Calculated properties

| formula | system | functional | remark | result |
|---|---|---|---|---|
| H elimination from cyclo[C(CH<sub>3</sub>)(SiH<sub>3</sub>)CHCHCHCH]* to give cyclo[C(CH<sub>3</sub>)(SiH<sub>2</sub>)CHCHCHCH]* + H* on the Si-terminated (011) face of PtSi (b < a < c) | - | harmonic transition-state theory on optB88-vdW//rev-vdW-DF2 | the same calculation in rev-vdW-DF2 missed its lab check on barriers; the barrier may be too low, as DFT didn't follow the whole path | log10(k<sub>f</sub>/s⁻¹) at 200 °C 8.4; log10(k<sub>f</sub>/s⁻¹) at 300 °C 9.0; log10(k<sub>f</sub>/s⁻¹) at 400 °C 9.4; log10(k<sub>rev</sub>/s⁻¹) at 300 °C, per site at unit coverages -0.5; log10 γ at 300 °C, γ = reaction probability per gas-surface collision 0.0 |
| the reaction cyclo[C(CH2CH3)CH2CHCHCHCH]* → PhEt* + H* on Ru(10-15) | PhEt: ethylbenzene | harmonic transition-state theory on RPBE//rev-vdW-DF2 | - | log10(k<sub>f</sub>/s⁻¹) at 200 °C 9.4; log10(k<sub>f</sub>/s⁻¹) at 300 °C 10.1; log10(k<sub>f</sub>/s⁻¹) at 400 °C 10.6; log10(k<sub>rev</sub>/s⁻¹) at 300 °C, per site at unit coverages 4.6 |
| decomposition of surface-bound NH<sub>3</sub> to surface-bound NH<sub>2</sub> and H on Mo(110) with 8.9 coadsorbed Cl atoms per nm² | 1.12 nm² cell | harmonic transition-state theory on optB88-vdW//rev-vdW-DF2 | the same calculation in rev-vdW-DF2 missed its lab check on clean surfaces' barriers; the layer rearranges into a higher form than its reference, and a lower one may exist; the barrier may be too high, as the path starts above the reactants' lowest state | log10(k<sub>f</sub>/s⁻¹) at 200 °C -0.5; log10(k<sub>f</sub>/s⁻¹) at 300 °C 1.8; log10(k<sub>f</sub>/s⁻¹) at 400 °C 3.4; log10(k<sub>rev</sub>/s⁻¹) at 300 °C, per site at unit coverages 2.7 |
| surface dissociation step C<sub>2</sub>H<sub>2</sub>* + * → CHC* + H* on Al/Sc-terminated Al<sub>3</sub>Sc(111) | - | harmonic transition-state theory on RPBE//rev-vdW-DF2 | - | log10(k<sub>f</sub>/s⁻¹) at 200 °C -1.3; log10(k<sub>f</sub>/s⁻¹) at 300 °C 1.3; log10(k<sub>f</sub>/s⁻¹) at 400 °C 3.1; log10(k<sub>rev</sub>/s⁻¹) at 300 °C, per site at unit coverages 5.4; log10 γ at 300 °C, γ = reaction probability per gas-surface collision -0.9 |
| the reaction cyclo[CH2CHCHCHCHCH]* → C6H6* + H* on Rh(111) precovered with 7.9 CO per nm² | 1.01 nm² cell | harmonic transition-state theory on rev-vdW-DF2 | this method missed its lab check on clean surfaces' barriers | log10(k<sub>f</sub>/s⁻¹) at 200 °C 10.5; log10(k<sub>f</sub>/s⁻¹) at 300 °C 11.0; log10(k<sub>f</sub>/s⁻¹) at 400 °C 11.3; log10(k<sub>rev</sub>/s⁻¹) at 300 °C, per site at unit coverages 4.6 |
| reaction CH* → C* + H* on Si-terminated TiSi(210) (axes b < c < a) | - | harmonic transition-state theory on optB88-vdW//rev-vdW-DF2 | the same calculation in rev-vdW-DF2 missed its lab check on barriers | log10(k<sub>f</sub>/s⁻¹) at 200 °C -1.9; log10(k<sub>f</sub>/s⁻¹) at 300 °C 0.7; log10(k<sub>f</sub>/s⁻¹) at 400 °C 2.6 |
| fragmentation of adsorbed SiBr<sub>3</sub>CH<sub>3</sub> into SiBr<sub>3</sub> and CH<sub>3</sub> adspecies on Si-terminated t-MoSi<sub>2</sub>(112) | - | harmonic transition-state theory on RPBE//rev-vdW-DF2 | the reactant is unbound in this method, so this means little | log10(k<sub>f</sub>/s⁻¹) at 200 °C -4.2; log10(k<sub>f</sub>/s⁻¹) at 300 °C -1.1; log10(k<sub>f</sub>/s⁻¹) at 400 °C 1.1 |
| reaction TiCpCl3* + Al(CH3)3* → Al(CH3)3Cl* + TiCpCl2* on Al-terminated γ-TiAl(110) | - | harmonic transition-state theory on r2SCAN+rVV10//rev-vdW-DF2 | the same calculation in rev-vdW-DF2 missed its lab check on barriers; the energy of spin polarization is rev-vdW-DF2's; only an estimate, as no saddle converged; the slab's lower magnetic state isn't used | base-10 logarithm of the per-site forward rate constant in s⁻¹ at 200 °C and unit coverages 7.6; base-10 logarithm of the per-site forward rate constant in s⁻¹ at 300 °C and unit coverages 8.2; base-10 logarithm of the per-site forward rate constant in s⁻¹ at 400 °C and unit coverages 8.6; log10(k<sub>rev</sub>/s⁻¹) at 300 °C, per site at unit coverages 3.8 |
| the reaction Al(C2H5)2I* → Al(C2H5)I* + C2H5* on Al-terminated θ-CuAl2(001) | - | harmonic transition-state theory on optB88-vdW//rev-vdW-DF2 | the same calculation in rev-vdW-DF2 missed its lab check on barriers | log10(k<sub>f</sub>/s⁻¹) at 200 °C 8.1; log10(k<sub>f</sub>/s⁻¹) at 300 °C 8.8; log10(k<sub>f</sub>/s⁻¹) at 400 °C 9.2; log10(k<sub>rev</sub>/s⁻¹) at 300 °C, per site at unit coverages 6.9; log10 γ at 300 °C, γ = reaction probability per gas-surface collision 0.0 |
| Ta(C<sub>2</sub>H<sub>4</sub>)Br<sub>4</sub>* dissociation to TaBr<sub>4</sub>* + C<sub>2</sub>H<sub>4</sub>* on Al<sub>3</sub>Ta(110)-Al | - | harmonic transition-state theory on optB88-vdW//rev-vdW-DF2 | the same calculation in rev-vdW-DF2 missed its lab check on barriers | log10(k<sub>f</sub>/s⁻¹) at 200 °C 6.4; log10(k<sub>f</sub>/s⁻¹) at 300 °C 7.7; log10(k<sub>f</sub>/s⁻¹) at 400 °C 8.6; log10(k<sub>rev</sub>/s⁻¹) at 300 °C, per site at unit coverages 1.3 |
| the reaction SiF3I* → SiF3* + I* on Si-terminated MnP-type RhSi(011) (axes b < a < c) | - | harmonic transition-state theory on RPBE//rev-vdW-DF2 | the reactant is unbound in this method, so this means little | log10(k<sub>f</sub>/s⁻¹) at 200 °C 3.9; log10(k<sub>f</sub>/s⁻¹) at 300 °C 5.4; log10(k<sub>f</sub>/s⁻¹) at 400 °C 6.4 |
| the reaction CH3CH* → CH3C* + H* on Ni-terminated δ-Ni2Si(100) (axes b < a < c) | - | harmonic transition-state theory on rev-vdW-DF2 | this method missed its lab check on barriers | log10(k<sub>f</sub>/s⁻¹) at 200 °C 6.5; log10(k<sub>f</sub>/s⁻¹) at 300 °C 7.7; log10(k<sub>f</sub>/s⁻¹) at 400 °C 8.5; log10(k<sub>rev</sub>/s⁻¹) at 300 °C, per site at unit coverages 8.5 |
| reaction Ti(C2H4)CpCl2* → TiCpCl2* + C2H4* on Al-terminated Al3Ti(110) | - | harmonic transition-state theory on RPBE//rev-vdW-DF2 | - | log10(k<sub>f</sub>/s⁻¹) at 200 °C 13.0; log10(k<sub>f</sub>/s⁻¹) at 300 °C 13.1; log10(k<sub>f</sub>/s⁻¹) at 400 °C 13.1; log10(k<sub>rev</sub>/s⁻¹) at 300 °C, per site at unit coverages 6.4 |
| splitting of SiH<sub>3</sub>CH<sub>2</sub>CHCH<sub>2</sub>* into CH<sub>2</sub>CHCH<sub>2</sub>* + SiH<sub>3</sub>* on the mixed nickel/silicon-terminated NiSi(111) surface | - | harmonic transition-state theory on RPBE//rev-vdW-DF2 | a much lower path may exist | log10(k<sub>f</sub>/s⁻¹) at 200 °C -2.5; log10(k<sub>f</sub>/s⁻¹) at 300 °C 0.4; log10(k<sub>f</sub>/s⁻¹) at 400 °C 2.3; log10(k<sub>rev</sub>/s⁻¹) at 300 °C, per site at unit coverages -7.7; log10 γ at 300 °C, γ = reaction probability per gas-surface collision -12.2 |
| the reaction cyclo[CH(SiH3)CHCHCHCH]* → cyclo[CH(SiH2)CHCHCHCH]* + H* on Si-terminated IrSi(011) (axes b < a < c) | - | harmonic transition-state theory on r2SCAN+rVV10//rev-vdW-DF2 | the same calculation in rev-vdW-DF2 missed its lab check on barriers; it probably has a faster way to split; DFT didn't follow the whole path | log10(k<sub>f</sub>/s⁻¹) at 200 °C 3.6; log10(k<sub>f</sub>/s⁻¹) at 300 °C 5.1; log10(k<sub>f</sub>/s⁻¹) at 400 °C 6.1; log10(k<sub>rev</sub>/s⁻¹) at 300 °C, per site at unit coverages -9.2; log10 γ at 300 °C, γ = reaction probability per gas-surface collision 0.0 |
| reaction Ti(CH3)(Cp)* → Ti(CH3)* + (Cp)* on Si-terminated C49-TiSi2(021) (axes a < c < b) | - | harmonic transition-state theory on optB88-vdW//rev-vdW-DF2 | the same calculation in rev-vdW-DF2 missed its lab check on barriers; a much lower path may exist; DFT didn't follow the whole path | log10(k<sub>f</sub>/s⁻¹) at 200 °C -2.5; log10(k<sub>f</sub>/s⁻¹) at 300 °C 0.4; log10(k<sub>f</sub>/s⁻¹) at 400 °C 2.4; log10(k<sub>rev</sub>/s⁻¹) at 300 °C, per site at unit coverages 8.9 |
| splitting of an adsorbed CO species into atomic C and atomic O, both adsorbed on Pt(111) | - | harmonic transition-state theory on r2SCAN+rVV10//rev-vdW-DF2 | the same calculation in rev-vdW-DF2 missed its lab check on barriers | log10(k<sub>f</sub>/s⁻¹) at 200 °C -24.9; log10(k<sub>f</sub>/s⁻¹) at 300 °C -18.4; log10(k<sub>f</sub>/s⁻¹) at 400 °C -13.8; log10(k<sub>rev</sub>/s⁻¹) at 300 °C, per site at unit coverages -4.8; log10 γ at 300 °C, γ = reaction probability per gas-surface collision -16.2 |
| reaction Al(CH3CH(CH2)CH3)2(EtCp)* → Al(CH3CH(CH2)CH3)(EtCp)* + CH3CH(CH2)CH3* on Al/Co-terminated CoAl(110) | - | harmonic transition-state theory on optB88-vdW//rev-vdW-DF2 | the same calculation in rev-vdW-DF2 missed its lab check on barriers; the program warned about an electronic state | log10(k<sub>f</sub>/s⁻¹) at 200 °C 9.2; log10(k<sub>f</sub>/s⁻¹) at 300 °C 9.8; log10(k<sub>f</sub>/s⁻¹) at 400 °C 10.2; log10(k<sub>rev</sub>/s⁻¹) at 300 °C, per site at unit coverages 5.4; log10 γ at 300 °C, γ = reaction probability per gas-surface collision 0.0 |
| C<sub>2</sub>H<sub>4</sub>(ads) → 2 CH<sub>2</sub>(ads) on NbSi<sub>2</sub>(10-12) with Si termination | - | harmonic transition-state theory on optB88-vdW//rev-vdW-DF2 | the same calculation in rev-vdW-DF2 missed its lab check on barriers | log10(k<sub>f</sub>/s⁻¹) at 200 °C 3.2; log10(k<sub>f</sub>/s⁻¹) at 300 °C 4.9; log10(k<sub>f</sub>/s⁻¹) at 400 °C 6.2; log10(k<sub>rev</sub>/s⁻¹) at 300 °C, per site at unit coverages 1.5; log10 γ at 300 °C, γ = reaction probability per gas-surface collision -3.0 |
| reaction SiBr* → Br* + Si* on Si-terminated HfSi(210) (axes b < c < a) | - | harmonic transition-state theory on r2SCAN+rVV10//rev-vdW-DF2 | the same calculation in rev-vdW-DF2 missed its lab check on barriers | log10(k<sub>f</sub>/s⁻¹) at 200 °C 11.4; log10(k<sub>f</sub>/s⁻¹) at 300 °C 11.6; log10(k<sub>f</sub>/s⁻¹) at 400 °C 11.8; log10(k<sub>rev</sub>/s⁻¹) at 300 °C, per site at unit coverages 6.6 |
| the reaction CH2NH2* → CH2* + NH2* on Hf/N-terminated HfN(100) | - | harmonic transition-state theory on r2SCAN+rVV10//rev-vdW-DF2 | the same calculation in rev-vdW-DF2 missed its lab check on barriers; the program warned about an electronic state | log10(k<sub>f</sub>/s⁻¹) at 200 °C 4.7; log10(k<sub>f</sub>/s⁻¹) at 300 °C 6.4; log10(k<sub>f</sub>/s⁻¹) at 400 °C 7.6; log10(k<sub>rev</sub>/s⁻¹) at 300 °C, per site at unit coverages 1.2 |
| the reaction OC(O)C(O)O* → OC(O)CO* + O* on Cu(111) | - | harmonic transition-state theory on rev-vdW-DF2 | this method missed its lab check on barriers | log10(k<sub>f</sub>/s⁻¹) at 200 °C 0.1; log10(k<sub>f</sub>/s⁻¹) at 300 °C 2.3; log10(k<sub>f</sub>/s⁻¹) at 400 °C 3.8; log10(k<sub>rev</sub>/s⁻¹) at 300 °C, per site at unit coverages 9.8 |
| surface decomposition of SiH<sub>3</sub>* to SiH<sub>2</sub>* + H* on the Si termination of TaSi<sub>2</sub>(10-12) | - | harmonic transition-state theory on optB88-vdW//rev-vdW-DF2 | the same calculation in rev-vdW-DF2 missed its lab check on barriers | log10(k<sub>f</sub>/s⁻¹) at 200 °C 10.0; log10(k<sub>f</sub>/s⁻¹) at 300 °C 10.5; log10(k<sub>f</sub>/s⁻¹) at 400 °C 10.9; log10(k<sub>rev</sub>/s⁻¹) at 300 °C, per site at unit coverages 8.9 |
| AlI* -> Al* + I* on Al/Ir-terminated IrAl (110) | - | harmonic transition-state theory on RPBE//rev-vdW-DF2 | - | log10(k<sub>f</sub>/s⁻¹) at 200 °C 3.1; log10(k<sub>f</sub>/s⁻¹) at 300 °C 4.7; log10(k<sub>f</sub>/s⁻¹) at 400 °C 5.8; log10(k<sub>rev</sub>/s⁻¹) at 300 °C, per site at unit coverages 10.2; log10 γ at 300 °C, γ = reaction probability per gas-surface collision 0.0 |